First-principles data

crystal, space group, case, theory, remark, result
interstitial hydrogen at the Σ3 (112)[1-10] symmetric tilt GB in RhAl (CsCl structure type), -, 1 solute atom per 0.87 nm², RPBE, not checked against measurements, Rice-Wang change in the work of separation per solute atom (negative if embrittling) (solute at its most stable site on either fracture surface) -0.67 eV
Mo, Im-3m, "Ni–vacancy pair (V(Mo)–Ni(Mo)), most stable configuration on the diffusion path", RPBE, the same calculation in PBEsol missed its lab check, relaxation volume -9.6 Å³
gaseous GeH2⁺, -, "doublet, in loosely held pieces, cation of: germylene", ωB97X-D3(BJ), -, zero-point energy 0.326 eV
hydrogen-terminated Si(001) 2×1 surface, -, "band of the scissor of GeH2 bonded to two Si (2 modes per cell) at the reacting site before the step H* + H* → H2(g) (with one atom from each of two neighbouring top atoms that aren't dimerised (GeH-H and GeH-H); each site atom also has an outer H), cell covering 2.4 square nanometres", r2SCAN+rVV10, "not checked against measurements; this method's intensities are noisy on Si and Ge, and weak ones by twofold or more", "infrared intensity (per cell, field normal to the surface) 22 km/mol"
I adatom on Ru(0001), -, -, optB88-vdW//rev-vdW-DF2, the same calculation in rev-vdW-DF2 missed its lab check, adsorption energy (negative if bound) -3.61 eV; formation energy (against HI(g) and H2(g)) -2.53 eV
aniline adsorbed on bare monoclinic WO3(001), -, "undissociated, 0.92 molecules/nm²", RPBE-D3//r2SCAN+rVV10, -, adsorption energy (negative if bound) -1.27 eV
amorphous silicon oxycarbide with 9% C and no H (modelled as Si42C10O64), -, "one He atom, at one cell's lowest site, centred 2.97 Å from the nearest atom of the undisturbed glass, closest contacts He to O 2.98 Å and He to O 2.98 Å, at rest", r2SCAN+rVV10, the glass is a bond-switching model, harmonic wavenumber of the guest with the glass held still (highest mode) 110 cm-1; harmonic wavenumber of the guest with the glass held still (2nd highest mode) 70 cm-1
amorphous-phase InGaZnO4, -, "Zn atom (bonded to 4 O; 3.21 Å from the defect) at interstitial H (charge -1; as a hydroxyl; nearest metals Zn at 2.4 Å, Ga at 2.6 Å, In at 2.6 Å, In at 2.9 Å and Zn at 3.2 Å)", r2SCAN, "not checked against measurements; a learned potential made the glass; it may ionize in a larger cell; metals trap two of the electrons, and in HSE06 such forms are almost never as stable as charge +1; includes a lasting rearrangement of the glass; without the cell's charged background, about 0.2 eV higher per unit of positive charge; with the core hole its sign may differ", initial-state Zn 1s binding-energy shift (relative to its element's mean in the defect-free film) -0.26 eV; initial-state Zn 1s binding-energy shift (relative to the same atom without the defect) -0.30 eV
LiF(100) facet, -, "reaction Li(NMe2)* → Li vacancy + Li(NMe2)(g) at a top Li atom (originally bonded to 5 F), simulation cell with a 1.18 nm² cross-section parallel to the surface", ωB97M-V//r2SCAN+rVV10, not checked against measurements, desorption energy of the etch product 2.86 eV
the gas-phase reaction Mo(cod)(CO)4 → Mo(CO)4 + cod, -, "cod: 1,5-cyclooctadiene", a collision-limit estimate on r2SCAN-D4//PBE0-D3(BJ), not checked against measurements, log10 of an upper bound on the high-pressure rate constant in s⁻¹ (200 °C) -3.7; log10 of an upper bound on the high-pressure rate constant in s⁻¹ (300 °C) 0.5; log10 of an upper bound on the high-pressure rate constant in s⁻¹ (400 °C) 3.5
HfZrO4, Cmmm, B on Zr's site, DD-RSH-CAM, this method missed its lab check on levels, emission width at 300 K (electron capture at charge 0) 0.85 eV
Sc-substituted wurtzite GaN (41.7% cation-site substitution), -, "(0001) thin film under +3% biaxial strain, one quasirandom Ga28Sc20N48 supercell", r2SCAN+rVV10, not checked against measurements, lattice constant a 3.433 Å; lattice constant c 4.954 Å
"Pca2₁ Hf0.5Zr0.5O2 with 9.38% Pb on cation sites, compensated by vacancies on 4.69% of O sites", -, "unstressed, one Zr15Hf14Pb3O61 SQS, uniform polarization inversion, SA-type oxygen displacement across the cation planes, Pbcm structure on the path", LDA, not checked against measurements, "switching barrier 113.4 meV per formula unit; energy of the reversed state relative to the start, with the dopants left in place 1.3 meV per formula unit; spontaneous polarization (half the charge switched along c) 61.4 μC/cm²"
substitutional Si on the Sc site at the Σ5 (310)[001] symmetric tilt grain boundary in L1₂-ordered Al3Sc, -, "on a Sc site at a distance of 1.3 Å from the grain boundary plane, 1 solute atom per 1.06 nm² of boundary", r2SCAN, not checked against measurements, segregation energy from a substitutional site in bulk Al3Sc (negative if bound) -1.41 eV
monoclinic HfO2, P21/c, "H–C defect pair (H(i)–C(O)), at the O site with 3 Hf neighbors (average distance 2.08 Å), spin moment 0 μB in the +3 charge state and 1 μB in the +2 charge state, with the +2 charge state in a metastable structure", r2SCAN, it has rearranged away from the named sites; one charge is never the lowest (negative U); the host also self-traps holes; such values missed their lab check, emission width at 0 K (hole capture at charge +2) 0.51 eV
Rh, Fm-3m, "Re on Rh's site next to a vacancy of Rh, in the lowest form on its migration path", RPBE, a rival form or path lies close; the same calculation in PBEsol missed its lab check, isotropic principal value of the elastic dipole (positive if it expands the crystal) -6.5 eV